DFT results

With ωB97M-V//ωB97X-D3(BJ), we obtain for gaseous AlCl2(iPr-amd) (name: dichloro(N,N'-diisopropylacetamidinato)aluminium) (remark: the ion is at best metastable) a weight of C-centered 2p orbitals in the relaxed anion's excess-electron orbital of 48 %, a weight of N-centered 2p orbitals in the relaxed anion's excess-electron orbital of 27 %, a weight of H-centered 1s orbitals in the relaxed anion's excess-electron orbital of 7 %, a weight of Al-centered 3p orbitals in the relaxed anion's excess-electron orbital of 5 %, a weight of C-centered 2s orbitals in the relaxed anion's excess-electron orbital of 5 % and a portion of the geometry-optimised anion's extra-electron orbital falling outside the shells occupied in the free atoms of 6 %.
Calculations on gaseous W(CO)4(py) (name: tetracarbonyl(pyridine)tungsten) with ωB97M-V//ωB97X-D3(BJ) yield a weight of C-centered 2p orbitals in the relaxed anion's excess-electron orbital of 68 %, a weight of N-centered 2p orbitals in the relaxed anion's excess-electron orbital of 19 %, a weight of W-centered 5d orbitals in the relaxed anion's excess-electron orbital of 6 % and an RMS radius of the excess-electron orbital in the relaxed anion of 2.2 Å.